{"compound": "tetragonal Ge1 Pd8", "space_group": "I4/mmm", "method": "optB88-vdW", "average volume per atom [Å³ per atom]": 15.4}
{"compound": "orthorhombic Fe4 Mn2 Ni5 Pt1", "space_group": "Pmm2", "method": "DFT-PBEsol", "average volume per atom [Å³ per atom]": 11.3}
{"compound": "AlGa3PAs2Sb", "space_group": "P1", "method": "DFT-PBEsol", "calculated bandgap energy [eV]": 0.62}
{"compound": "monoclinic Pd1 S4 Sn1", "space_group": "P2/m", "method": "HSE06+D3(BJ)", "remark": "doubtful", "calculated bandgap energy [eV]": 0.50}
{"compound": "hexagonal La3 Sb5 Ti1", "space_group": "P6₃/mcm", "system": "uniaxially strained by -3% along [112̄0]", "method": "PET-OMAD-S (machine-learned potential)", "average volume per atom [Å³ per atom]": 26.7}
{"compound": "monoclinic Al4 Co1 Ti2", "space_group": "Cm", "method": "DFT-HSE06", "average volume per atom [Å³ per atom]": 14.8}
{"compound": "orthorhombic Fe1 Ni4 Pd2 Pt1", "space_group": "Pmmm", "system": "constrained to the FeCo₂PtNi₄ lattice", "method": "DFT-PBEsol", "bulk modulus B [GPa]": 347}
{"compound": "trigonal Cd1 Hg1 Se6 Zn4", "space_group": "P3m1", "method": "PET-OMAD-S+D3(BJ) (machine-learned potential)", "elastic tensor component C44 [GPa]": 17.91, "Poisson's ratio ν_H in the Hill approximation": 0.347, "longitudinal sound speed in the polycrystalline material [km s⁻¹]": 3.828, "v_t (polycrystal) [km s⁻¹]": 1.852, "elastic Debye temperature θ_D [K]": 216.3}
{"compound": "HfSe3", "space_group": "P21/m", "system": "-3% biaxial strain in the (001) plane", "method": "r²SCAN+D3(BJ)", "average volume per atom [Å³ per atom]": 22.4}
{"compound": "trigonal O6 Sn1 Sr1 Te1", "space_group": "P312", "method": "DFT-PBEsol", "m_e* [m₀]": 0.42}
{"compound": "orthorhombic In1 O1 Ti3", "space_group": "Cmcm", "method": "EV93", "calculated bandgap energy [eV]": 0.00}
{"compound": "trigonal Al3 As2 Se1", "space_group": "P3̄m1", "method": "vdW-DF-cx", "D(E) averaged from about 0.2 eV below to about 0.2 eV above E_F [states/eV per atom]": 0.164}